CH₃CHCHC* on Ir(100) by rev-vdW-DF2 (remark: this method missed its lab check) => formation energy (against CH4(g) and H2(g)) 2.54 eV
β-Si₃N₄(0001) slab carrying 6.0 NH₂ and 6.0 NH per square nanometer, one impact of a neutral 25 eV Ar atom, incident along the normal, aimed at a point 0.1 Å from the highest Si atom, on a line that passes 0.52 Å from H 0.9 Å above the top and 0.98 Å from N at the top, slab at 0 K by r²SCAN molecular dynamics (remark: one trajectory, not a mean) => greatest recoil energy of any of the slab's H atoms 3.22 eV
MgZn₇Se₈ (F4̄3m, cubic), Fe interstitial defect, atomically ordered alloy by DD-RSH-CAM (remark: a lower state may be missing; this method missed its lab check on levels) => zero phonon line (hole capture at charge +1) 2.41 eV, relaxation energy (hole capture at charge +1) 0.71 eV, mean phonon energy (hole capture at charge +1) 22 meV, lower bound on the Huang Rhys factor (hole capture at charge +1) 31.5, classical barrier to nonradiative capture (hole capture at charge +1) 1.03 eV, emission peak if radiative (hole capture at charge +1) 1.71 eV
breakdown of CCHCH₂CCCHCHC* into CCH₂CHC* and CCHCHC* on an Rh(211) surface carrying a preadsorbed O layer of 5.6 atoms per nm², lateral cell area: 1.07 nm² by optB88-vdW//rev-vdW-DF2 (remark: the same calculation in rev-vdW-DF2 missed its lab check on clean surfaces' barriers; the barrier may be too high, as the path starts above the reactants' lowest state; the saddle has no imaginary mode on a rigid slab; the surface itself rearranges; the layer rearranges into a higher form than its reference, and a lower one may exist; the search may have missed a lower arrangement of the layer) => energy of the transition state less that on the clean surface, both relative to the gas 1.18 eV